| Compound | System | Method | Remark | Result |
|---|---|---|---|---|
| indium zinc oxide (amorphous, 1 In per 2 Zn) | O atom (bonded to 4 In; 2.78 Å from the defect) at an O vacancy (charge 0; the missing O was bonded to 2 In and 2 Zn; nearest metals In at 1.5 Å, Zn at 1.9 Å, Zn at 2.4 Å, In at 2.5 Å and Zn at 2.9 Å) | r2SCAN | such values missed their lab check; a learned potential made the glass; includes a lasting rearrangement of the glass | nuclear quadrupole coupling constant C_Q of ¹⁷O 1.98 MHz; η (EFG) 0.59 |
| amorphous indium gallium zinc oxide with an atomic ratio of In:Ga:Zn = 1:4:1 | O atom (bonded to 1 In, 1 Ga and 2 Zn; 3.32 Å from the defect) at an O vacancy holding one H (charge -1; as H on metal; the missing O was bonded to 2 Ga; nearest metals Ga at 1.9 Å, Ga at 2.3 Å, Zn at 2.6 Å, Ga at 2.9 Å and Zn at 3.0 Å) | HSE06 on r2SCAN geometries | such values missed their lab check; a learned potential made the glass; metals trap two of the electrons, and in HSE06 such forms are almost never as stable as charge +1; the sign means little, as η is near 1 | nuclear quadrupole coupling constant C_Q of ¹⁷O -2.30 MHz |
| indium zinc oxide (amorphous, 2 In per 1 Zn) | O atom (bonded to 1 In and 3 Zn; 3.65 Å from the defect) at two interstitial H from a split H2 (charge 0; as one H on metal and a hydroxyl; the metals nearest to either H are Zn at 1.8 Å, In at 2.0 Å, Zn at 2.5 Å, In at 2.6 Å and In at 2.6 Å) | LAK on r2SCAN geometries | such values missed their lab check; a learned potential made the glass | nuclear quadrupole coupling constant C_Q of ¹⁷O 2.04 MHz |
| gallium zinc oxide (amorphous, 1 Ga per 1 Zn) | O atom (bonded to 2 Ga and 1 Zn; 3.27 Å from the defect) at an O vacancy (charge 0; the missing O was bonded to 1 Ga and 2 Zn; nearest metals Ga at 1.4 Å, Zn at 1.5 Å, Zn at 1.8 Å, Ga at 3.3 Å and Ga at 3.4 Å) | r2SCAN | such values missed their lab check; a learned potential made the glass | nuclear quadrupole coupling constant C_Q of ¹⁷O 4.91 MHz; η (EFG) 0.41 |
| amorphous indium gallium zinc oxide with an atomic ratio of In:Ga:Zn = 10:1:1 | O atom (bonded to 4 In; 2.91 Å from the defect) at an O vacancy holding one H (charge -1; as H on metal; the missing O was bonded to 4 In; nearest metals In at 2.0 Å, In at 2.4 Å, Zn at 2.6 Å, In at 2.8 Å and In at 2.8 Å) | r2SCAN | such values missed their lab check; a learned potential made the glass; it may ionize in a larger cell; metals trap two of the electrons, and in HSE06 such forms are almost never as stable as charge +1; includes a lasting rearrangement of the glass | nuclear quadrupole coupling constant C_Q of ¹⁷O 2.22 MHz; η (EFG) 0.56 |
| amorphous In-Ga oxide (In:Ga = 2:1) | O atom (bonded to 1 In and 2 Ga; 2.70 Å from the defect) at an O vacancy holding one H (charge +1; as H on metal; the missing O was bonded to 4 In; nearest metals In at 2.2 Å, In at 2.2 Å, In at 2.4 Å, In at 2.6 Å and In at 3.6 Å) | r2SCAN | such values missed their lab check; a learned potential made the glass | nuclear quadrupole coupling constant C_Q of ¹⁷O 5.51 MHz; η (EFG) 0.55 |
| amorphous indium gallium zinc oxide with an atomic ratio of In:Ga:Zn = 2:1:2 | O atom (bonded to 2 In, 1 Ga and 1 Zn; to 2 In and 1 Ga without the defect; 3.61 Å from the defect) at an O vacancy holding one H (charge -1; as H on metal; the missing O was bonded to 3 In and 1 Zn; nearest metals In at 1.8 Å, In at 2.2 Å, Zn at 2.2 Å, In at 2.3 Å and Zn at 3.7 Å) | LAK on r2SCAN geometries | such values missed their lab check; a learned potential made the glass; it may ionize in a larger cell; metals trap two of the electrons, and in HSE06 such forms are almost never as stable as charge +1 | nuclear quadrupole coupling constant C_Q of ¹⁷O 2.60 MHz |
| non-crystalline Ga2O3 | O atom (bonded to 3 Ga at 1.85 to 1.95 Å) (the 2nd highest in coupling of 4 such), no defects, quench #7 | HSE06 on r2SCAN geometries | such values missed their lab check; a learned potential made the glass | nuclear quadrupole coupling constant C_Q of ¹⁷O 5.75 MHz |
| amorphous indium gallium zinc oxide with an atomic ratio of In:Ga:Zn = 1:3:6 | O atom (bonded to 4 Zn; 3.34 Å from the defect) at interstitial H (charge +1; as a hydroxyl; nearest metals Zn at 2.5 Å, Ga at 2.7 Å, In at 2.8 Å, Zn at 3.0 Å and Zn at 3.1 Å) | HSE06 on r2SCAN geometries | such values missed their lab check; a learned potential made the glass | nuclear quadrupole coupling constant C_Q of ¹⁷O -2.51 MHz |
| indium gallium oxide (amorphous, 1 In per 5 Ga) | O atom (bonded to 1 In and 2 Ga at 1.81 to 2.13 Å), no defects, quench #4 | r2SCAN | such values missed their lab check; a learned potential made the glass | nuclear quadrupole coupling constant C_Q of ¹⁷O 4.73 MHz; η (EFG) 0.81 |
| indium gallium oxide (amorphous, 1 In per 1 Ga) | O atom (bonded to 1 In and 2 Ga at 1.89 to 2.17 Å), no defects, quench #8 | HSE06 on r2SCAN geometries | such values missed their lab check; a learned potential made the glass; the sign means little, as η is near 1 | nuclear quadrupole coupling constant C_Q of ¹⁷O -4.38 MHz |
| amorphous indium gallium zinc oxide with an atomic ratio of In:Ga:Zn = 4:1:1 | O atom (bonded to 4 In; 3.85 Å from the defect) at interstitial H (charge +1; as a hydroxyl; nearest metals Zn at 2.5 Å, In at 2.6 Å, In at 2.6 Å, In at 3.3 Å and Zn at 3.4 Å) | r2SCAN | such values missed their lab check; a learned potential made the glass | nuclear quadrupole coupling constant C_Q of ¹⁷O -3.08 MHz; η (EFG) 0.67 |
| indium zinc oxide (amorphous, 1 In per 3 Zn) | O atom (bonded to 1 In and 3 Zn; 3.27 Å from the defect) at an O vacancy with one H 3.5 Å away (charge -1; as H on metal; the missing O was bonded to 1 In and 3 Zn; the metals nearest to the vacant site are Zn at 1.5 Å, Zn at 2.0 Å, Zn at 2.1 Å, In at 2.1 Å and In at 3.5 Å) | r2SCAN | such values missed their lab check; a learned potential made the glass; it may ionize in a larger cell; metals trap two of the electrons, and in HSE06 such forms are almost never as stable as charge +1 | nuclear quadrupole coupling constant C_Q of ¹⁷O 2.97 MHz; η (EFG) 0.89 |
| indium zinc oxide (amorphous, 1 In per 5 Zn) | O atom (bonded to 2 In and 2 Zn; 3.81 Å from the defect) at an O vacancy holding one H (charge +1; as H on metal; the missing O was bonded to 1 In and 3 Zn; nearest metals Zn at 2.1 Å, Zn at 2.2 Å, Zn at 2.4 Å, In at 2.4 Å and Zn at 3.1 Å) | r2SCAN | such values missed their lab check; a learned potential made the glass; the sign means little, as η is near 1 | nuclear quadrupole coupling constant C_Q of ¹⁷O -2.21 MHz; η (EFG) 0.93 |
| amorphous Ga-Zn oxide (Ga:Zn = 5:1) | O atom (bonded to 2 Ga and 1 Zn; 2.54 Å from the defect) at interstitial H (charge -1; as H on metal; nearest metals Zn at 1.7 Å, Ga at 1.7 Å, Zn at 2.8 Å, Ga at 3.1 Å and Ga at 3.1 Å) | HSE06 on r2SCAN geometries | such values missed their lab check; a learned potential made the glass; usually not the lowest form at this charge | nuclear quadrupole coupling constant C_Q of ¹⁷O 5.60 MHz |
| amorphous indium gallium zinc oxide with an atomic ratio of In:Ga:Zn = 1:1:4 | O atom (bonded to 2 In and 1 Zn; 2.96 Å from the defect) at an O vacancy with one H 3.6 Å away (charge -1; as H on metal; the missing O was bonded to 2 In and 2 Zn; the metals nearest to the vacant site are In at 1.8 Å, In at 2.1 Å, Zn at 2.3 Å, Zn at 2.4 Å and In at 3.5 Å) | LAK on r2SCAN geometries | such values missed their lab check; a learned potential made the glass; it may ionize in a larger cell; metals trap two of the electrons, and in HSE06 such forms are almost never as stable as charge +1 | nuclear quadrupole coupling constant C_Q of ¹⁷O 4.93 MHz |
| amorphous indium gallium zinc oxide with an atomic ratio of In:Ga:Zn = 1:1:2 | O atom (bonded to 1 In, 1 Ga and 1 Zn; 3.27 Å from the defect) at an O vacancy (charge 0; the missing O was bonded to 1 Ga and 2 Zn; nearest metals Zn at 1.6 Å, Ga at 1.6 Å, Zn at 2.1 Å, Zn at 3.3 Å and Ga at 3.3 Å) | r2SCAN | such values missed their lab check; a learned potential made the glass; includes a lasting rearrangement of the glass | nuclear quadrupole coupling constant C_Q of ¹⁷O 5.27 MHz; η (EFG) 0.89 |
| amorphous Ga-Zn oxide (Ga:Zn = 2:1) | O atom (bonded to 2 Ga and 1 Zn; 2.56 Å from the defect) at an O vacancy (charge +2; the missing O was bonded to 3 Ga; nearest metals Ga at 2.1 Å, Ga at 2.1 Å, Ga at 2.6 Å, Ga at 2.8 Å and Zn at 2.9 Å) | HSE06 on r2SCAN geometries | such values missed their lab check; a learned potential made the glass | nuclear quadrupole coupling constant C_Q of ¹⁷O 4.92 MHz |
| indium zinc oxide (amorphous, 5 In per 1 Zn) | O atom (bonded to 3 In; 2.72 Å from the defect) at an O vacancy (charge 0; the missing O was bonded to 3 In and 1 Zn; nearest metals In at 2.1 Å, Zn at 2.1 Å, In at 2.1 Å, In at 2.4 Å and In at 3.8 Å) | HSE06 on r2SCAN geometries | such values missed their lab check; a learned potential made the glass; it may ionize in a larger cell; the sign means little, as η is near 1 | nuclear quadrupole coupling constant C_Q of ¹⁷O -1.49 MHz |
| amorphous indium gallium zinc oxide with an atomic ratio of In:Ga:Zn = 1:3:2 | O atom (bonded to 2 In, 1 Ga and 1 Zn; 3.69 Å from the defect) at an O vacancy (charge +2; the missing O was bonded to 1 In, 2 Ga and 1 Zn; nearest metals In at 2.1 Å, Zn at 2.3 Å, Ga at 2.4 Å, Ga at 2.4 Å and In at 2.8 Å) | LAK on r2SCAN geometries | such values missed their lab check; a learned potential made the glass | nuclear quadrupole coupling constant C_Q of ¹⁷O 2.87 MHz |
| amorphous indium gallium zinc oxide with an atomic ratio of In:Ga:Zn = 3:1:2 | O atom (bonded to 3 In and 1 Zn; 3.41 Å from the defect) at two interstitial H from a split H2 (charge 0; as one H on metal and a hydroxyl; the metals nearest to either H are Zn at 1.6 Å, Zn at 1.9 Å, Ga at 2.3 Å, Zn at 2.5 Å and In at 2.7 Å) | r2SCAN | such values missed their lab check; a learned potential made the glass; includes a lasting rearrangement of the glass | nuclear quadrupole coupling constant C_Q of ¹⁷O 2.38 MHz; η (EFG) 0.32 |
| amorphous In-Ga-Zn oxide (In:Ga:Zn = 3:1:1) | O atom (bonded to 2 In, 1 Ga and 1 Zn; 2.62 Å from the defect) at an O vacancy holding two H (charge +2; as one H on metal and a hydroxyl; the missing O was bonded to 1 In and 2 Ga; nearest metals Ga at 1.9 Å, Ga at 2.2 Å, In at 2.8 Å, In at 3.4 Å and In at 3.5 Å) | HSE06 on r2SCAN geometries | such values missed their lab check; a learned potential made the glass | nuclear quadrupole coupling constant C_Q of ¹⁷O -2.96 MHz |
| non-crystalline InGaZnO4 | O atom (bonded to 2 In and 1 Ga; 3.49 Å from the defect) at an O vacancy with one H 3.5 Å away (charge -1; as H on metal; the missing O was bonded to 3 In and 1 Ga; the metals nearest to the vacant site are In at 1.6 Å, In at 1.8 Å, In at 2.2 Å, Zn at 3.5 Å and Ga at 3.6 Å) | HSE06 on r2SCAN geometries | such values missed their lab check; a learned potential made the glass; metals trap two of the electrons, and in HSE06 such forms are almost never as stable as charge +1 | nuclear quadrupole coupling constant C_Q of ¹⁷O 5.39 MHz |
| amorphous In-Ga-Zn oxide (In:Ga:Zn = 2:3:1) | O atom (neighbours Ga at 1.82 Å (which has 4 O), Ga at 1.87 Å (4 O), Ga at 2.00 Å (4 O); 2.47 Å from the defect) at an O vacancy holding one H (charge -1; as H on metal; the missing O was bonded to 1 In, 2 Ga and 1 Zn; nearest metals In at 1.6 Å, Ga at 2.0 Å, Ga at 2.1 Å, Zn at 2.7 Å and Ga at 3.5 Å) | r2SCAN | such values missed their lab check; a learned potential made the glass; it may ionize in a larger cell; metals trap two of the electrons, and in HSE06 such forms are almost never as stable as charge +1 | nuclear quadrupole coupling constant C_Q of ¹⁷O 5.90 MHz; η (EFG) 0.74 |
| indium zinc oxide (amorphous, 1 In per 1 Zn) | O atom (bonded to 1 In and 3 Zn; 2.62 Å from the defect) at interstitial H (charge +1; as a hydroxyl; nearest metals Zn at 2.5 Å, Zn at 2.5 Å, Zn at 2.5 Å, In at 2.7 Å and In at 2.8 Å) | LAK on r2SCAN geometries | such values missed their lab check; a learned potential made the glass; includes a lasting rearrangement of the glass | nuclear quadrupole coupling constant C_Q of ¹⁷O 2.17 MHz |
| amorphous indium gallium zinc oxide with an atomic ratio of In:Ga:Zn = 5:1:6 | O atom (bonded to 2 In and 2 Zn; 2.91 Å from the defect) at an O vacancy holding one H (charge -1; as H on metal; the missing O was bonded to 1 In, 1 Ga and 2 Zn; nearest metals Ga at 1.5 Å, Zn at 1.9 Å, In at 2.0 Å, Zn at 2.7 Å and Zn at 2.8 Å) | LAK on r2SCAN geometries | such values missed their lab check; a learned potential made the glass; it may ionize in a larger cell; metals trap two of the electrons, and in HSE06 such forms are almost never as stable as charge +1 | nuclear quadrupole coupling constant C_Q of ¹⁷O 1.35 MHz |
| amorphous In-Ga oxide (In:Ga = 3:1) | O atom (bonded to 4 In at 2.14 to 2.45 Å), defect-free, quenched sample 7 | HSE06 on r2SCAN geometries | such values missed their lab check; a learned potential made the glass | nuclear quadrupole coupling constant C_Q of ¹⁷O -4.14 MHz |
| amorphous In-Ga-Zn oxide (In:Ga:Zn = 3:2:1) | O atom (bonded to 3 In and 1 Zn; 2.83 Å from the defect) at interstitial H (charge -1; as a hydroxyl; nearest metals Ga at 2.3 Å, In at 2.5 Å, Ga at 2.5 Å, In at 2.6 Å and In at 2.9 Å) | LAK on r2SCAN geometries | such values missed their lab check; a learned potential made the glass; metals trap two of the electrons, and in HSE06 such forms are almost never as stable as charge +1; includes a lasting rearrangement of the glass; the sign means little, as η is near 1 | nuclear quadrupole coupling constant C_Q of ¹⁷O -1.42 MHz |
| amorphous indium gallium zinc oxide with an atomic ratio of In:Ga:Zn = 4:2:3 | O atom (bonded to 2 In and 1 Ga; 2.74 Å from the defect) at an O vacancy with one H 3.4 Å away (charge -1; as H on metal; the missing O was bonded to 1 In, 1 Ga and 2 Zn; the metals nearest to the vacant site are In at 1.4 Å, In at 2.1 Å, In at 2.1 Å, Zn at 3.0 Å and Ga at 3.4 Å) | LAK on r2SCAN geometries | such values missed their lab check; a learned potential made the glass; metals trap two of the electrons, and in HSE06 such forms are almost never as stable as charge +1 | nuclear quadrupole coupling constant C_Q of ¹⁷O 4.54 MHz |
| amorphous indium gallium zinc oxide with an atomic ratio of In:Ga:Zn = 2:1:3 | O atom (bonded to 1 Ga and 4 Zn; 2.72 Å from the defect) at an O vacancy holding one H (charge +1; as H on metal; the missing O was bonded to 1 In, 1 Ga and 2 Zn; nearest metals Zn at 1.8 Å, Zn at 1.9 Å, In at 2.2 Å, Ga at 2.3 Å and Zn at 3.4 Å) | LAK on r2SCAN geometries | such values missed their lab check; a learned potential made the glass; the sign means little, as η is near 1 | nuclear quadrupole coupling constant C_Q of ¹⁷O 1.14 MHz |
| amorphous In-Ga oxide (In:Ga = 1:2) | O atom (bonded to 3 Ga at 1.85 to 1.94 Å), defect-free, quenched sample 3 | HSE06 on r2SCAN geometries | such values missed their lab check; a learned potential made the glass | nuclear quadrupole coupling constant C_Q of ¹⁷O 6.74 MHz |
| gallium zinc oxide (amorphous, 1 Ga per 2 Zn) | O atom (bonded to 4 Zn; 3.01 Å from the defect) at an O vacancy with one H 3.9 Å away (charge -1; as H on metal; the missing O was bonded to 4 Zn; the metals nearest to the vacant site are Zn at 1.6 Å, Zn at 1.8 Å, Zn at 1.9 Å, Zn at 2.1 Å and Zn at 2.9 Å) | LAK on r2SCAN geometries | such values missed their lab check; a learned potential made the glass; it may ionize in a larger cell; metals trap two of the electrons, and in HSE06 such forms are almost never as stable as charge +1 | nuclear quadrupole coupling constant C_Q of ¹⁷O -2.44 MHz |